We ran SCAN on a 2D sheet of ScAlCl6 (remark: doubtful) and found that its effective mass of electrons is 2.15 m0.

When C2H6Hg (space group P2_1/c, monoclinic) is calculated with r2SCAN+D3(BJ) (remark: doubtful), the effective mass of electrons is 1.18 m0.

We ran HSE06 on KCrTeO6 (space group P312, trigonal) (at 5 gigapascals) and found that its net magnetization is 0.11 Bohr magnetons per atom.

We ran HSE06 on SrHfTeO6 (space group P312) and found that its effective mass of electrons is 0.52 m0.

When SrSnZr2O6 (space group R3, rhombohedral) is calculated with r2SCAN (remark: doubtful: two programs disagree under PBEsol), the mean NN distance is 2.130 Å, the unit-cell parameter a is 5.567 Å, the c is 17.82 Å and the avg. NN distance at the Zr site (6 neighbors) is 2.116 Å.

When Ni3Pd3AgBi (space group Amm2, orthorhombic) (spin-polarized, FM) is calculated with PBEsol, the net magnetization is 0.11 Bohr magnetons per atom.

When LiScNbCoCu2Al3 (space group Pm) is calculated with HSE06, the formation energy is -0.19 eV per atom.

We ran vdW-DF-cx+U on Cu2Co2TeO6 (space group C2/m, monoclinic) and found that its D(E) averaged from about 0.4 eV below to about 0.4 eV above E_F is 0.348 states/eV per atom, its spin polarisation near the Fermi level is -76.81 % and its max. atomic spin moment m_s is 2.572 Bohr magnetons.